{"formula": "Cd₃SeTe₂", "sg": "Immm", "xc": "TASK", "electronic density of states near the Fermi level (within about 0.2 eV) [states/eV per atom]": 0.139}
{"formula": "lonsdaleite Si", "case": "-2.4% isotropic strain within the (112̄0) plane", "xc": "DFT (LDA)", "elastic strain energy [meV atom⁻¹]": 15.52, "mean in-plane stress σ_∥ (positive = tensile) [GPa]": -5.254}